First-principles data

Q: What does DFT-r2SCAN give for Ag2Rh3IrCa4 (Cm, No. 8)?
A: The density is 6.898 g/cm³, the mean distance to the nearest neighbour is 2.708 Å, the lattice constant a is 6.990 Å, the lattice constant b is 8.706 Å, the lattice constant c is 6.986 Å and the β of the conventional cell is 96.70 °.

Q: What does SevenNet-l3i5 (machine-learned potential) give for ZnPtHfMg (F-43m, No. 216) (pressure: 5 GPa)?
A: The lowest optical phonon at the zone centre (negative if imaginary) is 65.72 cm⁻¹.

Q: What does TASK give for Cs2TeF4Br2 (I4/mmm, No. 139) (remark: doubtful)?
A: The hole mass (harmonic mean over directions) is 1.477 m_e.

Q: What does SOGGA give for Ni2BaSi (Pmmn, No. 59)?
A: The volume is 19.0 Å³ per atom.

Task: estimate the DFT-PBEsol result for Zn3HfAl2 (P4/mmm, No. 123).
Answer: resistivity times mean free path, ρλ (along c) 34.39 10⁻¹⁶ Ω m²

Q: What does DFT-HSE06 give for PtNb2 (I4/mcm, No. 140) (remark: without LO-TO splitting)?
A: The highest zone-center phonon frequency is 274 cm⁻¹.

Task: estimate the GW (G0W0 from r²SCAN) result for ZrSe2I2 (C2/m).
Answer: calculated band gap 2.31 eV

Task: estimate the DFT-r2SCAN result for ZnAgCd2 (Pm, No. 6).
Answer: calculated band gap 0.00 eV

Task: estimate the vdW-DF3-opt1 result for Ge2Te3 (R-3m, No. 166).
Answer: volume 26.9 Å³ per atom

Q: What does r²SCAN+SOC give for TlPS2Se2 (P1, No. 1)?
A: The volume is 27.6 Å³ per atom.

Q: What does DFT-r2SCAN give for V2TiCaO8 (I-4m2, No. 119)?
A: The mean electron effective mass is 1.14 electron masses.

Q: What does DD-r²SCANH give for B4P2AsSb (Pmm2) (at 10 GPa)?
A: The calculated smallest direct gap is 1.393 eV.